First-principles data

* Zr diffusion along the Σ7 (21-30)[0001] symmetric tilt grain boundary in hcp Ru: DFT-PBEsol (remark: the same calculation in r2SCAN missed its lab check; may depend on the cell's width) migration barrier of the Zr interstitial or interstitialcy (along [0001]) 4.26 eV